## VCuRb2Se4 (space group Fddd)
r2SCAN+rVV10 results
energy given off on taking up O2: 4.89 eV per molecule
mass that the first step takes up as O2: 5.3 %

## Sn2InKS6 (space group Cm)
r2SCAN+rVV10 results
energy given off on taking up O2: 4.43 eV per molecule
mass that the first step takes up as O2: 5.5 %

## Au3K3Sb2 (space group R-3m)
r2SCAN+rVV10 results
energy given off on taking up O2: 5.47 eV per molecule
mass that the first step takes up as O2: 2.2 %

## chalcopyrite zinc germanium nitride
r²SCAN results
energy given off on taking up O2: 5.03 eV per molecule
mass that the first step takes up as O2: 28.9 %